Simulation summary

compound  space group  case  functional  result
SbO(PO₄)  C2/c  -  r²SCAN+rVV10  density 4.49 g/cm³; energy above competing phases -105 meV/atom; cohesive energy 4.93 eV/atom
NaBaNiF₇  P1̄  without spin polarization  r²SCAN+U  density 3.57 g/cm³